Calculated properties

| formula | case | theory | remark | result |
|---|---|---|---|---|
| t-HfO2 (001) slab in vacuum (P42/nmc, 4 cation layers) | 3.6 × 3.6 × 5.2 Å cell setting, bare surfaces, lateral lattice parameters relaxed, areas from the unrelaxed slab | r2SCAN+rVV10 | not checked against measurements; the film left that phase as it relaxed, and what it became depends on the search; the k-mesh can miss a band edge | average ionization potential of the two surfaces 8.57 eV; electron affinity χ (two-surface average) 3.77 eV; computed electronic band gap (counting any surface states) 4.80 eV |
| Pca2_1 Hf0.5Zr0.5O2 (110) slab in vacuum (3 cation layers) | Ps along c, interleaved Hf and Zr atomic layers, nothing adsorbed | one-shot HSE06 on r2SCAN+rVV10 orbitals and geometries | this method missed its lab check; it may have no barrier to the lower form; only metastable; the k-mesh can miss a band edge | ionization energy from the bulk VBM at the surface with the higher vacuum level 6.65 eV; ionization energy from the bulk VBM at the surface with the lower vacuum level 6.62 eV |
| M-phase (P21/c) ZrO2 (100) film with 6 layers of metal ions and vacuum on both sides | both in-plane lattice parameters strained by -1.5%, bare faces | HSE06 on r2SCAN+rVV10 geometries | this method missed its lab check; the k-mesh can miss a band edge | ionisation potential from the bulk valence band maximum averaged over the two faces 8.47 eV |